Simulation summary

r2SCAN meta-GGA predicts that C$_{4}$NiZr$_{6}$ (space group Cmcm) has a unscreened plasma energy of free electrons of 2.75 eV, a least unscreened plasma energy over polarisations of 1.69 eV, a lowest plasmon of 18.90 eV, a sunlight absorbed by an opaque piece of 49 %, a daylight through a 10 nm film of 32 % and a width of hyperbolic range of 0.00 eV.